{"formula": "Y₈GeSe₃S₃", "sg": "R3̄m, no. 166", "case": "neutral interstitial C atom (Cᵢ), supercell size: 30 atoms", "xc": "DFT-PBEsol", "density of states within about 0.4 eV of the Fermi level [states/eV per atom]": 0.376}
{"formula": "Cs₃H₂Br", "sg": "P3̄m1, no. 164", "case": "Ba dopant on a Cs site (Ba_Cs) (next to 6 H), substituted fraction x = 1/12", "xc": "DFT-HSE06", "remark": "doubtful", "net spin moment of the cell [μB]": 0.000, "largest spin moment on one atom [μB]": 0.000}
{"formula": "MoTe2", "sg": "P-6m2", "xc": "r2SCAN+rVV10", "lattice constant a [Å]": 3.540, "lattice constant c [Å]": 22.02}
{"formula": "ThRuSi₃ (100) surface", "sg": "I4mm, no. 107", "case": "6.3 Å thick layer", "xc": "DFT-HSE06", "calculated band gap [eV]": 0.0}
{"formula": "MgHN (110) surface", "sg": "Ama2, no. 40", "case": "8.8 Å thick layer", "xc": "DFT-HSE06", "calculated band gap [eV]": 3.3}
{"formula": "ordered Mg₀.₅Hg₀.₅S (010) surface", "sg": "Pmc2₁, no. 26", "case": "7.0 Å thick layer", "xc": "DFT-r2SCAN", "electron affinity [eV]": 4.4}
{"formula": "HfSnS3Se", "sg": "Imm2", "case": "(110) surface, 10.4 Å film", "xc": "HSE12s", "remark": "doubtful: it includes the strain energy of another functional's geometry", "surface energy [J/m²]": 0.4}
{"formula": "ordered Ag₂Mo₀.₅W₀.₅O₄", "sg": "F4̄3m, no. 216", "xc": "SCAN+rVV10", "formation energy [eV per atom]": -1.4}
{"formula": "MoCuAl₁₀", "sg": "P1̄, no. 2", "case": "neutral interstitial B atom (Bᵢ), vs. pure elements, 36 atoms/cell", "xc": "r2SCAN+SOC", "remark": "doubtful: it includes the strain energy of another functional's geometry", "formation energy [eV]": 1.0}
{"formula": "Zr₄ZnN₃", "sg": "P6₃/mmc, no. 194", "case": "neutral Zn self-interstitial (Znᵢ), vs. pure elements, 48 atoms/cell", "xc": "r2SCAN+SOC", "remark": "doubtful: it includes the strain energy of another functional's geometry", "formation energy [eV]": -1.2}
{"formula": "In₅P₃S₃", "sg": "Pm, no. 6", "case": "Zn dopant on an In site (Zn_In) (next to 1 P and 3 S), substituted fraction x = 1/15", "xc": "DFT-PBEsol", "substitution energy [eV]": 0.7}
{"formula": "LaPdGaN", "sg": "P4/nmm, no. 129", "case": "neutral missing N atom (v_N), supercell size: 32 atoms", "xc": "DFT-HSE06", "density of states within about 0.4 eV of the Fermi level [states/eV per atom]": 0.307}
{"formula": "Mg₄In₄Sn", "sg": "I4/mmm, no. 139", "xc": "DFT-r2SCAN", "density of states within about 0.4 eV of the Fermi level [states/eV per atom]": 0.376}
{"formula": "Na₂CrF₄ (010) surface", "sg": "P2₁/c, no. 14", "case": "4.7 Å thick layer", "xc": "r2SCAN+rVV10", "magnetic moment [μB per atom]": 0.6}
{"formula": "PbSn2S3", "sg": "P-3m1", "case": "(11-20) surface, 8.2 Å film", "xc": "TASK", "electron affinity [eV]": 2.7}
{"formula": "Ta₂NbSe₁₂I", "sg": "P4̄2₁c, no. 114", "xc": "DFT-PBEsol", "remark": "doubtful: the cells may differ in a second way, such as a distortion that only some of them made, so their differences needn't come from the stated change", "energy of mixing from Nb3Se12I and Ta3Se12I in the P4/mnc structure [meV/atom]": -4.61}